{"compound": "Sc4PdPt2Au", "space_group": "R-3m", "system": "197Au Mössbauer spectrum", "method": "r2SCAN meta-GGA", "quadrupole splitting (Au) [mm/s]": -0.01}
{"compound": "CoNi4PdSe8", "space_group": "F-43m, No. 216", "method": "r2SCAN meta-GGA", "Curie temperature [K]": 438, "mean field temperature [K]": 497, "Curie Weiss temperature [K]": 497, "magnon bandwidth [meV]": 182}
{"compound": "PtSn2/InGaAs2 (001) Schottky junction", "method": "r²SCAN with HSE06 band edges", "remark": "this method failed its lab check", "electron barrier [eV]": -0.01, "hole barrier [eV]": 0.53}
{"compound": "Cu3PS2Se2", "space_group": "Pmn2_1, No. 31", "method": "GW (G₀W₀@r²SCAN)", "theoretical least direct gap [eV]": 1.48, "theoretical band gap with spin-orbit coupling [eV]": 1.47, "theoretical least direct gap with spin-orbit coupling [eV]": 1.47}
{"compound": "La3Al2VO9", "space_group": "C2/m", "method": "r²SCAN + spin-orbit coupling", "orbital moments (spins along [0.57 0 1], V) [μB]": -0.035}
{"compound": "ScAuAl4Ge2", "space_group": "R-3m", "system": "197Au Mössbauer spectrum", "method": "r2SCAN meta-GGA", "quadrupole splitting (Au) [mm/s]": 0.93, "field gradient Vzz (Au) [×10²¹ V/m²]": 8.73, "field gradient's asymmetry (Au)": 0.00}
{"compound": "AgO4PdRh", "space_group": "Imma, No. 74", "system": "holes in the valence band", "method": "HSE06 + spin-orbit coupling", "highest power factor over relaxation time (300 K) [×10¹⁰ W/(m K² s)]": 14, "highest power factor over relaxation time (600 K) [×10¹⁰ W/(m K² s)]": 27, "highest power factor over relaxation time (900 K) [×10¹⁰ W/(m K² s)]": 34}
{"compound": "BaIrNi2", "space_group": "R3m, No. 160", "method": "r2SCAN meta-GGA", "field gradient Vzz (Ir) [×10²¹ V/m²]": 20.2, "field gradient's asymmetry (Ir)": 0.00}
{"compound": "Au2BiGa", "space_group": "C2/m, No. 12", "method": "r2SCAN meta-GGA", "field gradient Vzz (Au) [×10²¹ V/m²]": 5.97, "field gradient's asymmetry (Au)": 0.24, "quadrupole coupling size (Au) [MHz]": 78.9, "highest NQR line (Au) [MHz]": 39.8}
{"compound": "amorphous TiO1.71N0.19 on SiGe3", "method": "r2SCAN meta-GGA", "remark": "a learned potential made the glass; this method failed its lab check", "insulator density [g/cm³]": 3.338, "insulator's optical permittivity": 4.990}
{"compound": "Cu3Ge4IrY2", "space_group": "P-4m2, No. 115", "method": "r2SCAN meta-GGA", "field gradient Vzz (Ir) [×10²¹ V/m²]": -17.4, "field gradient's asymmetry (Ir)": 0.00, "quadrupole coupling size (Ir) [MHz]": 344, "highest NQR line (Ir) [MHz]": 172}
{"compound": "Al2BiGaS6", "space_group": "C2/c, No. 15", "method": "r²SCAN+rVV10 and r²SCAN", "hole polaron mass [m_e]": 6.0}
{"compound": "Bi2CuIrO8", "space_group": "Cmmm, No. 65", "system": "Ir-193 Mossbauer data", "method": "r2SCAN meta-GGA", "isomer shift against Ir metal (Ir) [mm/s]": -0.16, "quadrupole splitting (Ir) [mm/s]": -2.53, "field gradient Vzz (Ir) [×10²¹ V/m²]": -15.6, "field gradient's asymmetry (Ir)": 0.58}
{"compound": "Ba3SrO4", "space_group": "Cmmm", "system": "interstitial Sr, in the growth that favours it most", "method": "r²SCAN with HSE06 band edges", "remark": "further charges may be stable", "formation energy with Fermi level at valence band top (charge +2) [eV]": -2.56, "formation energy with Fermi level at valence band top (charge +1) [eV]": 0.83}
{"compound": "rhombohedral BaTiO3 (11-20) deposited on monoclinic AlGa3N4 (010) [wurtzite (11-20)]", "method": "r²SCAN+rVV10 with HSE06 band edges", "valence offset (film less substrate) [eV]": -1.54, "conduction offset (film less substrate) [eV]": -1.61}
{"compound": "Ni2Pt3Rh4", "space_group": "C2/m, No. 12", "method": "r²SCAN + spin-orbit coupling", "magnetic anisotropy constant [MJ/m³]": 1.35, "magnetic anisotropy energy [meV per magnetic atom]": 0.17, "magnetic anisotropy field [T]": 6.3, "magnetic hardness parameter": 2.40, "bound on the energy product [kJ/m³]": 59}
{"compound": "AgBaNbS4", "space_group": "P2_1/m, No. 11", "method": "r²SCAN + spin-orbit coupling", "undoped Seebeck coefficient with scattering by density of states (900 K) [μV/K]": 660}
{"compound": "spinel zinc indate", "space_group": "Fd-3m, No. 227", "system": "O self-interstitial", "method": "r²SCAN with HSE06 band edges", "transition level above valence band (+2/+1) [eV]": 0.44}
{"compound": "CoIr3Na4S8", "space_group": "R-3m, No. 166", "method": "r2SCAN meta-GGA", "quadrupole coupling size (Ir) [MHz]": 210, "highest NQR line (Ir) [MHz]": 111}
{"compound": "As2AuGe", "space_group": "I-42d, No. 122", "method": "r2SCAN meta-GGA", "field gradient Vzz (Au) [×10²¹ V/m²]": 8.85, "field gradient's asymmetry (Au)": 0.00, "quadrupole coupling size (Au) [MHz]": 117, "highest NQR line (Au) [MHz]": 58.6}
{"compound": "delta-bismuth triborate", "system": "B self-interstitial, at the chemical potential limit most favorable to the defect", "method": "r²SCAN with HSE06 band edges", "remark": "further charges may be stable", "formation energy with Fermi level in mid gap [eV]": 2.72}
{"compound": "AgGaSeTe", "space_group": "I2_12_12_1, No. 24", "method": "r²SCAN+rVV10", "rms displacement along one axis at 0 K (Ag) [Å]": 0.056, "rms displacement along one axis at 0 K (Ga) [Å]": 0.046, "rms displacement along one axis at 0 K (Te) [Å]": 0.042, "rms displacement along one axis at 0 K (Se) [Å]": 0.046}
{"compound": "h-yttrium indium oxide", "system": "Mg-for-In substitution, at the chemical potential limit most favorable to the defect", "method": "r²SCAN with HSE06 band edges", "formation energy with Fermi level in mid gap [eV]": 0.79}
{"compound": "double perovskite barium magnesium tungstate", "system": "La-for-Ba substitution, at the chemical potential limit most favorable to the defect", "method": "r²SCAN with HSE06 band edges", "remark": "further charges may be stable", "formation energy with Fermi level at valence band top (charge +1) [eV]": -3.28, "formation energy with Fermi level at valence band top (charge 0) [eV]": 0.38}
{"compound": "Al3Na4O12Si3", "space_group": "P-43n, No. 218", "method": "r2SCAN meta-GGA", "energy of formation [eV per atom]": -2.84}
{"compound": "CrNiO3", "space_group": "P-1, No. 2", "method": "r²SCAN+U shifted to the HSE06 gap", "direct absorption at 589 nm [per μm]": 4.9}
{"compound": "CoGa2V", "space_group": "P4/mmm, No. 123", "method": "r²SCAN + spin-orbit coupling", "orbital moments (spins along a, Co) [μB]": 0.035, "orbital moments (spins along c, Co) [μB]": 0.039}
{"compound": "Ba2O5Sc2", "space_group": "P4/mmm, No. 123", "method": "r²SCAN + spin-orbit coupling", "undoped carriers of each sign (900 K) [per cm³]": 1.1e+15}
{"compound": "Cr2Fe2GeMn2Si", "space_group": "P-4m2, No. 115", "method": "r²SCAN + spin-orbit coupling", "orbital moments (spins along c, Mn) [μB]": 0.019, "orbital moments (spins along c, Fe) [μB]": 0.056, "orbital moments (spins along c, Ge) [μB]": -0.002, "orbital moments (spins along a, Mn) [μB]": 0.014, "orbital moments (spins along a, Fe) [μB]": 0.052, "orbital moments (spins along a, Ge) [μB]": 0.001}
{"compound": "tetragonal BiOI (001) on top of cubic SiGe (110)", "method": "r²SCAN+rVV10", "interface dipole [eV]": -0.11}
{"compound": "single-layer ZrSe2 contacted by Bi (01-12)", "method": "r²SCAN+rVV10", "spacing [Å]": 3.187, "change of vacuum level on adding the sheet [eV]": 1.088}
{"compound": "Nb3Ru2Au", "space_group": "P4/mmm", "system": "197Au Mössbauer spectrum", "method": "r2SCAN meta-GGA", "quadrupole splitting (Au) [mm/s]": -1.14, "field gradient Vzz (Au) [×10²¹ V/m²]": -10.7, "field gradient's asymmetry (Au)": 0.00}